We ran PBEsol, of the electrons alone, at long wavelengths on LiNdTi2O6 in Pmc21 and found that its refractive index is 2.388 and its birefringence is 0.094. When tetragonal LiK2S in P4/nmm is calculated with DFT-PBEsol, the volume is 32 Å³/atom. We ran DFT (r2SCAN) on Tl2Ba2AgO6 in I4/mmm and found that its density is 7.73 g/cm³, its energy above competing phases is 56 meV/atom, its cohesive energy is 4.01 eV/atom and its states at Fermi level is 0.12 per eV per atom. When tetragonal Co2HfB2 in I4/mmm is calculated with DFT-PBEsol, the phonon-limited resistivity at 300 K along the best direction is 4.63 μΩ cm, the ratio of the highest to the lowest resistivity by direction is 2.30 and the resistivity at 300 K of a square wire 8 nm wide is 10.6 μΩ cm. We ran DFT (r2SCAN) on cubic RhScTe in F-43m (temperature: 300, carriers: electrons, doping: 19) and found that its mobility of electrons at 300 K by AMSET along the second-best axis is 118 cm²/(V s), its conductivity with 10¹⁹ electrons per cm³ at 300 K by AMSET is 182 S/cm, its electrons' deformation potential is 2.1 eV, its electronic permittivity, as AMSET was given it is 15.1, its static permittivity, as AMSET was given it is 20.3 and its polar phonon's effective energy is 29 meV. We ran r2SCAN+rVV10 on orthorhombic Cs3Ge3BrCl8 in Pmn21 and found that its volume is 31 Å³/atom. We ran anisotropic Eliashberg theory in PBEsol on B2 PdLi and found that its superconducting temperature by anisotropic Eliashberg theory is 0.0 K. We ran DFT (r2SCAN) on tetragonal GaTlTe2 in I4/mcm and found that its electronic permittivity is 11.75. When orthorhombic Re2YGeC in Cmcm is calculated with DFT (r2SCAN), the energy of formation is -0.4 eV/atom. When orthorhombic ZrCl4 in Imma is calculated with r2SCAN+D4, the static permittivity is 12. We ran DFT (r2SCAN) on orthorhombic FeAs2P2 in C2221 and found that its net moment is 0.0 μB/atom. We ran DFT (r2SCAN) on tetragonal Pt3SrAs in P4mm and found that its energy of formation is -0.8 eV/atom. We ran DFT-PBEsol on C15 Al2Sc in Fd-3m and found that its phonon-limited resistivity at 300 K is 19 μΩ cm. We ran DFT (r2SCAN) on CaTl4O2 in P-3m1 and found that its volume is 23 Å³/atom. We ran DFT (r2SCAN) on monoclinic Cu3NaTe2 in C2/m and found that its electronic permittivity is 9.28, its lowest optical vibration at Γ is 29 cm⁻¹ and its highest vibration at Γ, with the longitudinal shift is 214 cm⁻¹. We ran r2SCAN, from the optical spectrum on Ag2Ta3TeS6 in Amm2 and found that its plasma energy of the free electrons is 2.17 eV. When rhombohedral TaLuN2 in R3m (temperature: 300) is calculated with DFT (r2SCAN), the lattice thermal conductivity in its best direction at 300 K by the Boltzmann equation in r2SCAN is 97.46 W/(m K), the lattice thermal conductivity in its worst direction at 300 K by the Boltzmann equation in r2SCAN is 44.06 W/(m K), the ratio of the best direction's lattice thermal conductivity to the worst's at 300 K by the Boltzmann equation in r2SCAN is 2.21, the mean lattice thermal conductivity with one isotope of each element at 300 K by the Boltzmann equation in r2SCAN is 79.76 W/(m K), the mean width of the phonons, as a share of their frequency, at 300 K by the Boltzmann equation in r2SCAN is 0.3 % and the free path beyond which half of the heat is carried at 300 K by the Boltzmann equation in r2SCAN is 142.0 nm. We ran DFT (r2SCAN) on tetragonal WZnSr2O6 in I4/m and found that its density is 6.92 g/cm³, its energy above competing phases is -11 meV/atom and its cohesive energy is 5.72 eV/atom. We ran DFT (r2SCAN) on CaPtO2 in P4/mmm and found that its density is 8.53 g/cm³, its energy above competing phases is 247 meV/atom, its cohesive energy is 5.05 eV/atom and its states at Fermi level is 0.34 per eV per atom. When monoclinic Y3LuC4Cl4 in Cm is calculated with r2SCAN+rVV10, the energy of formation is -1.5 eV/atom. We ran DFT (r2SCAN) on Pt5TlAs in P4/mmm and found that its share of sunlight that a flat surface absorbs is 38 %, its plasmonic quality −ε1/ε2 at 633 nm is 0.06, its reflectance at 633 nm is 63 % and its transmittance of daylight through a film 10 nm thick is 14 %. When cubic InMg3 in Fm-3m (compare: structure) is calculated with DFT-PBEsol, the volume in PBEsol is 22.13 Å³ per atom and the formation energy in PBEsol is -0.053 eV per atom. We ran DFT (r2SCAN) on CaRhSi3 in I4mm and found that its density is 4.41 g/cm³, its cohesive energy is 4.95 eV/atom and its states at Fermi level is 0.366 per eV per atom. In experiments on SbF3 (Ama2), the density is 4.38 g/cm³ (288 to 298 K). When monoclinic SbF3 in C2/c is calculated with HSE06+D3, the calculated least direct gap is 5.13 eV, the density is 4.42 g/cm³ and the energy above competing phases is 46 meV/atom. When Mg3PdPt2 in P4/mmm is calculated with DFT (r2SCAN), the volume is 16 Å³/atom. We ran a fit to the RPA's screening (on r2SCAN's bands) on trigonal BaTl2Te2 in P-3m1 and found that its inverse range of the screening is 1.10 Å⁻¹. We ran hybrid DFT (HSE06) on triclinic TaI3F6 in P1 and found that its calculated least direct gap is 2.34 eV. We ran r2SCAN+rVV10 on triclinic Ta2Hg3O2F8 in P-1 and found that its calculated Kane energy of the transition across the least direct gap is 3.93 eV. We ran hybrid DFT (HSE06) on orthorhombic ordered Rb2Mg0.5Zn0.5O2 in I222 and found that its calculated band gap is 3.8 eV. When orthorhombic ZnAc2O4 in Cmce is calculated with DFT (r2SCAN) (remark: or more), the hole mass in the heaviest direction is 50 mₑ. We ran r2SCAN+rVV10, averaged at 300 K on Tl2NiSiS4 in I4/mcm and found that its mean hole mass is 0.732 mₑ. We ran DFT-PBEsol on rhombohedral Ti2DyNaO6 in R3 and found that its volume is 11 Å³/atom.